Formula	Case	Functional	Remark	¹¹⁵In NQCC (C_Q) [MHz]
low-density a-InGaZnO4 model with ρ = 5.24 g·cm⁻³	In atom (bonded to 5 O at 2.05 to 2.30 Å), no defects, quench #3	LAK on r²SCAN geometries	such values missed their lab check, which had only other elements; a learned potential made the glass	-105